Simulation summary

formula & case & functional & remark & ¹⁷O quadrupole coupling C_Q (eQV_zz/h) [MHz] \\
\hline
low-density a-InGaZnO₄ (ρ = 4.75 g/cm³) & O atom (bonded to 1 Ga and 2 Zn at 1.80 to 1.89 Å), quenched structure 8, no defects & LAK on r²SCAN geometries & such values missed their lab check; a learned potential made the glass & 3.35 \\